DFT results

SrPtSb2 (space group Cmcm) | r2SCAN meta-GGA | V/N 27.0 A^3/atom
PbGeSn2Se3Te (space group Amm2) | r²SCAN+rVV10 (remark: doubtful: the cell and its end members may not have kept one structure) | energy of mixing ΔE_mix (reference states: Pb2Sn2Se3Te and Ge2Sn2Se3Te, both in space group Amm2) -4.240 meV atom⁻¹
U2Ir2Sn (space group P4/mbm), (100) face, 11.4 Å film | DFT (PBEsol) | mean nearest-neighbour (NN) spacing 2.754 Å | height difference between the highest and lowest nuclei in the film 9.773 Å | shortest interatomic distance 2.706 Å
InAlTe3 (space group R3m), Sn substituting for Al, 1 in 7 | r²SCAN+rVV10 (remark: doubtful: the cells may differ in a second way, such as a distortion that only some of them made, so their differences needn't come from the stated change) | average nearest-neighbor distance at the 6-coordinate dopant site 3.060 Å
SnGeSi5C (space group I-4) | LAK | electron effective mass 0.28 m_0
Cd2Mn3O8 (space group C2/m) | DFT (PBEsol) (remark: not the ground state) | net magnetization 0.69 μB per atom
SrNi2Si2N (space group I4/mmm), Ca substituting for Sr, 1 in 5 | vdW-DF | electronic DOS in a window of about ±0.4 eV centered on the Fermi energy 0.351 states/eV per atom
TaMo2S6 (space group Cm), freestanding sheet, 2 layers | HISS | computed bandgap 0.00 eV
Cd3Zn5O8 (space group Pm) | DFT-LDA | computed bandgap 0.00 eV
NbSn2S6, freestanding sheet | r²SCAN+D3(BJ)-ATM | electronic DOS in a window of about ±0.4 eV centered on the Fermi energy 0.228 states/eV per atom
RbLiCl2 (space group P4/nmm), (100) face, 9.4 Å film | DFT (PBEsol) | surface energy γ 0.20 J/m²
Nb3Si5C8 (space group P3m1), Sb_Si defect (site 5 of 5), 6.67% Sb | DFT (PBEsol) | electronic DOS in a window of about ±0.4 eV centered on the Fermi energy 0.350 states/eV per atom
YAl (space group Cmcm), (001) face, 11.0 Å film | DFT-LDA | work function φ 3.66 eV
LaSc2Ga4 (space group Immm), (100) face, 8.1 Å film | DFT (PBEsol) | surface energy γ 1.40 J/m²
Ti2Mn3Te4 (space group Cm) | MACE-MPA-0 (machine-learned potential) | incompressibility 42 GPa
lithium tungstate-IV | DFT-LDA (remark: doubtful: it includes the strain energy of another functional's geometry) | ΔEf -2.53 eV per atom [experimental value: Li2WO4 (hexagonal, R-3): formation enthalpy = -1603.7 kJ/mol (298 K)]
BaNiSn2 (space group R-3m), (11-20) surface, 4.3 Å film | r2SCAN meta-GGA | electronic DOS in a window of about ±0.2 eV centered on the Fermi energy 0.830 states/eV per atom
PdAu4In, (100) slab, about 9 Å thick (on the ordered crystal's own axes), with Ag for the outermost Au | r2SCAN meta-GGA | work function φ 4.25 eV
AuAl (space group Pnma), (100) face, 15.5 Å film | HSE06 hybrid DFT | computed bandgap 0.00 eV [experimental value: bulk AuAl (phase not stated): band gap = 0 eV (metallic, no gap)]
Rh3Ni7 (space group C2/m), (110) face, 13.8 Å film | DFT (PBEsol) | net magnetization 0.68 μB per atom
Zr2N2Te (space group P6_3/mmc) | HSE06 hybrid DFT (remark: doubtful: it includes the strain energy of another functional's geometry) | ΔEf -1.58 eV per atom
HfTi4Mo3Si8 (space group Pmm2), C_Si defect (site 2 of 4), 1 in 16 | PET-OMAD-S (machine-learned potential) | ΔE_sub 1.52 eV
Fe3As (space group Pm-3m), (111) surface, 8.3 Å film | DFT-LDA | electronic DOS in a window of about ±0.2 eV centered on the Fermi energy 1.277 states/eV per atom | spin polarisation near the Fermi level -29.41 % | highest spin magnetic moment among all atomic sites 1.946 Bohr magnetons | MAE (positive for easy axis) 0.117 meV atom⁻¹ | MAE per unit area of the film (positive for easy axis) 1.421 mJ/m² | orbital contribution to the magnetic moment of the most magnetic element 0.044 Bohr magnetons
FeAl2B2 (space group P4/mbm), neutral Al-on-Fe antisite, 40-atom cell, from the pure elements | HSE06 hybrid DFT (remark: doubtful: it includes the strain energy of another functional's geometry) | defect formation energy 0.73 eV
LaZnAl (space group Imm2), (100) face, 4.6 Å film | WC (remark: doubtful: it includes the strain energy of another functional's geometry) | surface energy γ 1.34 J/m²
InAl4PAs4 (space group Imm2), Mg_Al defect (site 2 of 4), 1 in 20 | r2SCAN meta-GGA | ΔE_sub 0.92 eV
Pd2Zn5 (space group P4/mbm), (100) surface, 13.1 Å film | r2SCAN meta-GGA | surface energy γ 1.26 J/m²
AlB2-type zirconium diboride, Ga_Zr defect, 1 in 8 | DFT (PBEsol) | electronic DOS in a window of about ±0.4 eV centered on the Fermi energy 0.105 states/eV per atom
Li4CuNCl2 (space group Immm), (100) face, 3.6 Å film | HSE06 hybrid DFT | VBM depth below vacuum 5.21 eV
Pd5AuCu4 (space group Amm2) | HSE06 hybrid DFT | electronic DOS in a window of about ±0.4 eV centered on the Fermi energy 0.387 states/eV per atom
purple plague (AuAl2) (space group Fm-3m) | HSE06 hybrid DFT | electronic DOS in a window of about ±0.2 eV centered on the Fermi energy 0.266 states/eV per atom | avg. Fermi velocity vF 12.45 10⁵ m/s
Fe2Co19Pd9 (space group P321), far pair | r2SCAN meta-GGA | shortest Fe···Fe pair distance d_min 5.080 Å